Ca11C2N10 in P42/mnm, No. 136 / DFT (r2SCAN) / one-dimensional rms displacement of Ca atoms at 298 K: 0.093 Å / one-dimensional rms displacement of C atoms at 298 K: 0.094 Å / one-dimensional rms displacement of N atoms at 298 K: 0.107 Å